Calculations on Ga3Ru8Fe4Ge [R-3m] with r2SCAN yield an avg. Bader vol. (Fe) of 9.9 Å^3, an avg. Bader vol. (Ru) of 15.8 Å^3, an avg. Bader vol. (Ga) of 10.9 Å^3 and an avg. Bader vol. (Ge) of 12.2 Å^3. Calculations on CuSnP2O8 [P21/m] with r2SCAN yield a nearest-neighbour P–O distance of 1.50 Å, a nearest-neighbour Cu–O distance of 1.88 Å and a nearest-neighbour Sn–O distance of 2.01 Å. With r2SCAN+rVV10, we obtain for PaY3Li4Te8 [R-3m] a N(E_F) including spin-orbit coupling of 0.41 per eV per atom. With r2SCAN, we obtain for BaRu(BO3)2 [R-3c] a G of 30.5 GPa, an elastic modulus (E) of 83.6 GPa, a lateral contraction ratio ν of 0.37, a mass density of 4.78 g/cm³, a K of 95.1 GPa and a universal elastic anisotropy index of 2.5.